Calculated properties

CoPdAg2In in P3m1
functional: AM05
remark: doubtful: it includes the strain energy of another functional's geometry
formation energy: 0.21 eV per atom

cubic MoErRa2O6 in Fm-3m
functional: r2SCAN
remark: doubtful: the cell isn't fully relaxed
formation energy: -2.93 eV per atom

La2PtPdP2 in P-6m2
functional: HSE06
remark: doubtful: it includes the strain energy of another functional's geometry
formation energy: -1.56 eV per atom

cubic AuSrBaSb in F-43m
functional: PBEsol+D3(BJ)
formation energy: -0.98 eV per atom

Zr2GaSb3 in P-4m2
functional: HSE06
remark: doubtful: it includes the strain energy of another functional's geometry
formation energy: -0.70 eV per atom

cubic Sc4As3Se in Pm-3m
functional: r2SCAN
formation energy: -1.72 eV per atom

orthorhombic CuAuSc in Cmcm
functional: PET-OMat-S (machine-learned potential)
formation energy: -0.53 eV per atom

triclinic SnIn5Sb3Te in P1
functional: BEEF-vdW
formation energy: -0.12 eV per atom

Ca2AuAs in Fm-3m
functional: HSE06
formation energy: -1.00 eV per atom

monoclinic Sc2Ag2SSe3 in C2
functional: LDA
remark: doubtful: it includes the strain energy of another functional's geometry
formation energy: -0.95 eV per atom

monoclinic TiZr2Mg3N6 in C2/m
functional: HSE06
formation energy: -1.45 eV per atom

rhombohedral Zn2Hg2CdSe5 in R3m
functional: r2SCAN+SOC
remark: doubtful: it includes the strain energy of another functional's geometry
formation energy: -0.57 eV per atom

cubic RuTaK2O6 in Fm-3m
functional: BLYP
remark: not the ground state; doubtful: it includes the strain energy of another functional's geometry
formation energy: -2.10 eV per atom

SrScSb in P4/nmm
functional: PET-OMAD-S (machine-learned potential)
formation energy: -0.85 eV per atom

MgScSe2 in R-3m
functional: HSE06
formation energy: -1.50 eV per atom

tetragonal Nb2SrKO6 in P4/mmm
functional: HSE06
formation energy: -2.78 eV per atom

In4Ni4BiSb3 in P-43m
functional: r2SCAN
formation energy: -0.14 eV per atom

hexagonal Al3NiNb2 in P6_3/mmc
functional: HSE06
formation energy: -0.59 eV per atom

Nb3Si2 in P4/mbm
functional: HSE06
formation energy: -0.78 eV per atom

tetragonal RhIrBaB2 in I-4m2
functional: LAK
formation energy: -0.57 eV per atom

MoW3N8 in P-6m2
functional: r2SCAN
formation energy: -0.37 eV per atom

monoclinic AlIn2ScN4 in P2/m
functional: PBEsol
formation energy: -0.68 eV per atom

ZrTi3N2 in Amm2
functional: vdW-DF
formation energy: -1.41 eV per atom

rhombohedral ZrSHCl in R3m
functional: r2SCAN+D3(BJ)
formation energy: -1.61 eV per atom